DFT results

Task: estimate the r2SCAN+rVV10 result for a W atom (in Cl2OW; bonded to O and 2 Cl, and to Si of the surface) of reacted WOCl4 (split into Cl2OW (on Si) and 2 × Cl (on Si)) on adsorbate-free Si(100) with buckled Si-Si dimers in a p(2×2) arrangement (adsorbed at a surface density of 0.85 × 10¹⁴ per cm²) (remark: other products may be lower).
Answer: bond length W-O 1.85 Å, shortest bond length W-Cl 2.23 Å, longest bond length W-Cl 2.27 Å, bond length W-Si (to the surface) 2.33 Å and height above the adsorbate-free surface's top heavy atom 1.8 Å